When ThZn₄ (I4/mmm) is calculated with DFT-r2SCAN, the intensity reflection coefficient at 450 nm is 65 %, the intensity reflection coefficient at 550 nm is 58 %, the intensity reflection coefficient at 633 nm is 56 % and the intensity reflection coefficient at 650 nm is 57 %.
When Pb3MgNb2O9 (Cm) is calculated with DFT-r2SCAN, the shortest Nb–O distance is 1.84 Å, the shortest Mg–O distance is 2.03 Å and the shortest Pb–O distance is 2.36 Å.
We ran r2SCAN shifted to the HSE06 gap on Cu₃(P₂O₇)₂ (P1̄) and found that its n(0) is 2.21, its high-frequency relative permittivity is 4.89, its optical anisotropy Δn in the long-wavelength limit is 0.304, its Δn at 589 nm is 2.208, its absorption threshold for vertical transitions at α = 1 μm⁻¹ is 1.87 eV and its calculated absorption onset energy minus bandgap is 0.04 eV.
When La₄Bi₂PN₂ (C2/m) is calculated with r2SCAN+rVV10, the E_f is -1.4 eV per atom.
We ran DFT-r2SCAN on AgIn₂Ga (Amm2) and found that its average atomic basin volume of silver from Bader analysis is 21.6 Å³, its average atomic basin volume of indium from Bader analysis is 23.3 Å³ and its average atomic basin volume of gallium from Bader analysis is 19.8 Å³.
When Ti₃V₂Si₃ (P6₃/mcm) is calculated with DFT-r2SCAN, the elastic constant C11 is 329 GPa, the elastic constant C12 is 137 GPa, the elastic constant C13 is 40.6 GPa, the elastic constant C33 is 358 GPa and the elastic constant C44 is 98.1 GPa.
When Mg₃AuZn₂ (Cmmm) is calculated with DFT-r2SCAN (remark: metallic, and in good metals electrons carry most of the heat), the K/μ is 2.60, the longitudinal speed of sound is 3.99 km/s, the transverse sound velocity is 2.01 km/s, the mean sound velocity vm is 2.26 km/s, the Debye characteristic temperature is 259 K and the minimum phonon thermal conductivity is 0.67 W/m·K.
When V₄Rh₅In (P4/mmm) is calculated with DFT-r2SCAN, the In 5p PDOS per atom integrated over occupied states is 2.2 and the EF-referenced center of mass of the occupied In 5p partial DOS is -4.28 eV.